antipolar orthorhombic (Pbca) HfO2 with Mg on 3.12% of the cation sites, compensating vacancies on 1.56% of the O sites and uncompensated vacancies on 1.56% of the O sites, stress-free, one quasi-random Hf31MgO62 cell; DFT (r2SCAN) (remark: not checked against measurements); smallest pseudocubic lattice constant: 5.002 Å; intermediate edge length of the pseudocubic cell: 5.066 Å; longest edge of the pseudocubic cell: 5.217 Å
Sr-doped antipolar orthorhombic Pbca Hf0.5Zr0.5O2 with 6.25% Sr on the cation sites and 3.12% charge-compensating O vacancies on the O sites, in-plane cell vectors of the polar phase's (111) plane scaled by +2% biaxial strain, own orientation of lowest energy, one special quasi-random Hf15Zr15Sr2O62 cell; DFT (r2SCAN) (remark: not checked against measurements); smallest pseudocubic lattice constant: 5.078 Å; intermediate edge length of the pseudocubic cell: 5.173 Å; longest edge of the pseudocubic cell: 5.321 Å
antipolar orthorhombic (Pbca) ZrO2 with Ce on 12.5% of the cation sites, clamped to the polar phase's (001) plane at -2% biaxial strain, in its own lowest orientation, one quasi-random Zr28Ce4O64 cell; DFT-LDA (remark: not checked against measurements); smallest pseudocubic lattice constant: 4.967 Å; intermediate edge length of the pseudocubic cell: 5.138 Å; longest edge of the pseudocubic cell: 5.258 Å
P42/nmc tetragonal HfO2, Mg on 6.25% of cation sites, compensating O vacancies on 3.12% of O sites, in-plane cell vectors of the polar phase's (001) plane scaled by -2% biaxial strain, own orientation of lowest energy, one special quasi-random Hf30Mg2O62 cell; DFT-LDA (remark: not checked against measurements; the tetragonal cell is distorted, and is tetragonal only on average); smallest pseudocubic lattice constant: 4.882 Å; intermediate edge length of the pseudocubic cell: 5.052 Å; longest edge of the pseudocubic cell: 5.104 Å
Ba-substituted polar orthorhombic Hf0.5Zr0.5O2 with Ba on 3.12% of cation sites and 1.56% of the O sites vacant to compensate it, in-plane cell vectors of the polar phase's (001) plane scaled by -1% biaxial strain, own orientation of lowest energy, one special quasi-random Zr16Hf15BaO63 cell; DFT-LDA (remark: not checked against measurements); smallest pseudocubic lattice constant: 4.949 Å; intermediate edge length of the pseudocubic cell: 5.076 Å; longest edge of the pseudocubic cell: 5.165 Å
polar orthorhombic (Pca21) HfO2 with Ti on 12.5% of the cation sites, clamped to the polar phase's (001) plane at 0% biaxial strain, in its own lowest orientation, one quasi-random Hf28Ti4O64 cell; r2SCAN+rVV10 (remark: not checked against measurements); smallest pseudocubic lattice constant: 4.978 Å; intermediate edge length of the pseudocubic cell: 5.017 Å; longest edge of the pseudocubic cell: 5.212 Å
centrosymmetric orthorhombic (Pbcn) ZrO2 with Ba dopants on 6.25% and Ta dopants on 12.5% of the metal sites, cell and ions relaxed to zero stress, single Zr26Ta4Ba2O64 SQS cell; r2SCAN+rVV10 (remark: not checked against measurements); smallest pseudocubic lattice constant: 5.011 Å; intermediate edge length of the pseudocubic cell: 5.225 Å; longest edge of the pseudocubic cell: 5.630 Å
P21/c HfO2 with 6.25% of the cations replaced by Sr and 6.25% by W, cell and ions relaxed to zero stress, single Hf28Sr2W2O64 SQS cell; DFT (PBEsol) (remark: not checked against measurements); smallest pseudocubic lattice constant: 5.125 Å; intermediate edge length of the pseudocubic cell: 5.203 Å; longest edge of the pseudocubic cell: 5.284 Å
Gd-substituted polar orthorhombic HfO2 with Gd on 12.5% of cation sites and 3.12% of the O sites vacant to compensate it, in-plane cell vectors of the polar phase's (111) plane scaled by -2% biaxial strain, own orientation of lowest energy, one special quasi-random Hf28Gd4O62 cell; DFT-LDA (remark: not checked against measurements); smallest pseudocubic lattice constant: 5.010 Å; intermediate edge length of the pseudocubic cell: 5.046 Å; longest edge of the pseudocubic cell: 5.155 Å
Tm-doped antipolar orthorhombic Pbca HfO2 with 12.5% Tm on the cation sites and 3.12% charge-compensating O vacancies on the O sites, cell and ions relaxed to zero stress, single Hf28Tm4O62 SQS cell; r2SCAN+rVV10 (remark: not checked against measurements); smallest pseudocubic lattice constant: 5.034 Å; intermediate edge length of the pseudocubic cell: 5.102 Å; longest edge of the pseudocubic cell: 5.237 Å
antipolar Pbca phase of ZrO2 with 6.25% cation-site Al and 3.12% anion-site Cl substitution, cell and ions relaxed to zero stress, single Zr30Al2O62Cl2 SQS cell; DFT (r2SCAN) (remark: not checked against measurements); smallest pseudocubic lattice constant: 5.040 Å; intermediate edge length of the pseudocubic cell: 5.117 Å; longest edge of the pseudocubic cell: 5.294 Å
In-substituted polar orthorhombic ZrO2 with In on 6.25% of cation sites and 1.56% of the O sites vacant to compensate it, in-plane cell vectors of the polar phase's (001) plane scaled by -2% biaxial strain, own orientation of lowest energy, one special quasi-random Zr30In2O63 cell; DFT (r2SCAN) (remark: not checked against measurements); smallest pseudocubic lattice constant: 4.978 Å; intermediate edge length of the pseudocubic cell: 5.180 Å; longest edge of the pseudocubic cell: 5.308 Å
tetragonal (P42/nmc) ZrO2 with La on 6.25% of the cation sites and Cl on 3.12% of the anion sites, stress-free, one quasi-random Zr30La2O62Cl2 cell; DFT (PBEsol) (remark: not checked against measurements; the tetragonal cell is distorted, and is tetragonal only on average); smallest pseudocubic lattice constant: 5.146 Å; intermediate edge length of the pseudocubic cell: 5.190 Å; longest edge of the pseudocubic cell: 5.247 Å
ZrO2 + 12.5 at.% La + 6.25 at.% W (cation basis), orthorhombic Pbca, antipolar, cell and ions relaxed to zero stress, single Zr26La4W2O64 SQS cell; DFT (PBEsol) (remark: not checked against measurements); smallest pseudocubic lattice constant: 5.105 Å; intermediate edge length of the pseudocubic cell: 5.142 Å; longest edge of the pseudocubic cell: 5.303 Å
monoclinic (P21/c) Hf0.5Zr0.5O2 with Sr on 6.25% of the cation sites and Nb on 12.5% of the cation sites, stress-free, one quasi-random Hf13Zr13Nb4Sr2O64 cell; DFT-LDA (remark: not checked against measurements); smallest pseudocubic lattice constant: 5.083 Å; intermediate edge length of the pseudocubic cell: 5.175 Å; longest edge of the pseudocubic cell: 5.224 Å
antipolar orthorhombic (Pbca) Hf0.5Zr0.5O2 with Gd on 12.5% of the cation sites and compensating vacancies on 3.12% of the O sites, clamped to the polar phase's (111) plane at 0% biaxial strain, in its own lowest orientation, one quasi-random Hf14Zr14Gd4O62 cell; DFT (PBEsol) (remark: not checked against measurements); smallest pseudocubic lattice constant: 5.067 Å; intermediate edge length of the pseudocubic cell: 5.134 Å; longest edge of the pseudocubic cell: 5.238 Å